hexagonal Sc2AsTe (P6_3/mmc) / DFT-r2SCAN / formation energy per atom: -1.55 eV/atom
cubic Zr3AlO (Pm-3m) / r2SCAN+rVV10 / formation energy per atom: -1.30 eV/atom
monoclinic Cu2MgSiTe3Se (Cm) / r2SCAN+rVV10 / formation energy per atom: -0.38 eV/atom
trigonal LaRhTeO6 (P312) / r2SCAN+rVV10 / formation energy per atom: -1.98 eV/atom
tetragonal Hg3BeTe4 (I-42m) / r2SCAN+rVV10 / formation energy per atom: -0.22 eV/atom
LaCu2In2 (P21/m), no spin / r2SCAN+rVV10 / formation energy per atom: -0.38 eV/atom
hexagonal CaCu3Ge2 (P6/mmm) / DFT-r2SCAN / formation energy per atom: -0.17 eV/atom
monoclinic CaPb2UO6 (P2_1/c) / DFT-r2SCAN / formation energy per atom: -2.52 eV/atom